Calculated properties

Calculations on YSc3Si6N8O6 [Cm, No. 8] with DFT (r2SCAN) (remark: doubtful: it includes the strain energy of another functional's geometry) yield an alloy formation enthalpy from the P-421m parent compounds Y2Si3N4O3 and Sc2Si3N4O3 of 0.298 meV/atom. Calculations on YScSi3N4O3 [Cmm2, No. 35] with hybrid DFT (HSE06) (remark: doubtful: it includes the strain energy of another functional's geometry) yield an alloy formation enthalpy from the P-421m parent compounds Y2Si3N4O3 and Sc2Si3N4O3 of 3.305 meV/atom.